Simulation summary

compound	case	method	remark	QCC C_Q for Zn-67 [MHz]	η (EFG)
amorphous InGaZnO4	Zn atom (bonded to 4 O at 1.89 to 2.06 Å) (the higher in coupling of 2 such), defect-free, melt-quenched sample 4	DFT (r2SCAN)	such values missed their lab check; a learned potential made the glass	-17.7	0.72